PBEsol run on amorphous SiO2 with 4.1 OH per nm², band of the bend of CH bonded to two C and Hf (the 5th highest in wavenumber of 6 such; 2 modes per cell) at the reacting site after the step O-H* + O-Hf(C5H5)(NMe2)2* → (O)2Hf(C5H5)(NMe2)* + HNMe2 (earlier: HfCp(NMe2)3 binds at O-H and loses NMe2 as HNMe2), 1.5 nm² cell (remark: such values missed their lab check in r2SCAN+rVV10; one small patch, and a learned potential made the glass; the product may have lower forms) finished: harmonic wavenumber (intensity-weighted mean) = 891 cm-1
HSE06 at r2SCAN's lattice run on Si, interstitial H atom complexed with an interstitial C atom (H_i–C_i), charge +1, Cs symmetry, local vibrational mode: the highest of 7, mainly a stretch of C-H finished: harmonic wavenumber (64-site cell, one k-point) = 2994 cm-1